DFT results

TbPdGe2 in Immm by r2SCAN → formation energy -0.8 eV per atom
Pd6Ca2Sb in C2/m by r2SCAN → electric field gradient Vzz at Ca 0.81 ×10²¹ V/m², Ca-site field-gradient asymmetry parameter 0.06, abs(CQ) for Ca 0.799 MHz, highest NQR transition frequency for Ca 0.171 MHz, electric field gradient Vzz at Sb -12.4 ×10²¹ V/m², Sb-site field-gradient asymmetry parameter 0.43
LiNaRb2Se2 in Ibam by HSE06 → calculated band-gap energy 3.2 eV
PdY6S4 in Cmcm by r2SCAN → density of states at the Fermi energy 0.47 per eV per atom